KAsF<sub>6</sub> (C2/m), (010) surface plane, 11.5 Å slab | hybrid DFT (HSE06) | E<sub>vac</sub> − E<sub>CBM</sub>: 2.90 eV
AgLaSe<sub>2</sub>O<sub>8</sub> (P-3m1) | hybrid DFT (HSE06) | calculated band gap: 4.31 eV
CuCa<sub>3</sub>N<sub>2</sub>O (P4/mmm) | vdW-DF3-opt2 | density of states within about 0.4 eV of the Fermi energy: 0.447 states/eV per atom
IrTaSi (P2<sub>1</sub>/m) | DFT (r2SCAN) | unit cell dimension a: 6.389 Å | unit-cell parameter b: 3.793 Å | c-axis length: 10.94 Å
Al<sub>2</sub>VTi (I4/mmm) | DFT (r2SCAN) | V/N: 15.0 Å³ per atom
BSF (Amm2), Cl substituting for S, 1 in 8 | HSE06+D3(BJ) | calculated HOMO-LUMO gap: 0.000 eV
Ni2Pd4Ge3 (Amm2) | MACE-MPA-0 (machine-learned potential) | Hill shear modulus: 27.58 GPa | Hill-averaged Young's modulus: 77.69 GPa | Γ-point frequency of the computational cell's topmost phonon branch: 252.6 cm-1 | mixing energy relative to Pd<sub>2</sub>Ge and Ni<sub>2</sub>Ge in the P-62m structure: 70.54 meV atom⁻¹ | Poisson's ratio from the Hill-averaged bulk and shear moduli: 0.409 | polycrystalline longitudinal elastic wave velocity v<sub>l</sub>: 4.287 km s⁻¹
AlRh<sub>8</sub> (I4/mmm) | DFT (r2SCAN) | ΔE<sub>f</sub>: -0.19 eV/atom
NiV2S4 (C2/m), (010) surface, 4.8 Å film | DFT (r2SCAN) | work function: 5.26 eV
AuCoIr<sub>2</sub>La<sub>6</sub> (R3), Ag on the Ir site (next to 1 Au and 6 La), 1/6 substitution | hybrid DFT (HSE06) | substitution energy E<sub>sub</sub>: 1.58 eV
PtZrSe<sub>2</sub>Te<sub>2</sub> (P-3m1), Bi on the Pt site, 1/4 substitution | rVV10 | density of states within about 0.4 eV of the Fermi energy: 0.422 states/eV per atom
Ga<sub>4</sub>InN<sub>2</sub>As<sub>3</sub> (R3m), (11-20) surface plane, 7.4 Å slab | DFT (LDA) | ionisation energy: 5.05 eV